DFT results

[r²SCAN] MoN2 in #194: average volume per atom = 9 Å³/atom
[GGA-PBE] Heusler LaAu2In in #225: net magnetic moment μ = 0.0 μB/atom
[rev-vdW-DF2] ThW2O8 in I-4: ΔHf = -2.7 eV per atom [measured: ThW2O8 (phase not stated): formation enthalpy -2.802 eV/atom]
[r²SCAN] (20-1) LaRh3B2 surface in #12: surface energy γ = 1.3 J/m2
[r2SCAN+rVV10] ScPdSb in P4/nmm: ΔHf = -1.0 eV per atom
[GGA-PBE] TlTe in Fm-3m, (100) surface: work function = 5.0 eV
[r2SCAN+rVV10] ScZr2Po4Te2 in P2/m, (001) surface: surface energy γ = 0.2 J/m2
[rev-vdW-DF2] SrCd2Br6 in #162: E_exf per unit area = 10.7 meV Å⁻²
[r2SCAN+rVV10] (112) PbSiO4 surface in #141: surface energy γ = 1.1 J/m2
[HSE06] Ba3Sb2O3 in #148: calculated electronic band gap = 1.3 eV
[r2SCAN+rVV10] (100) CsTlF2 surface in #11: surface energy γ = 0.2 J/m2
[GGA-PBE] (211) B2 YAu surface: surface energy γ = 1.0 J/m2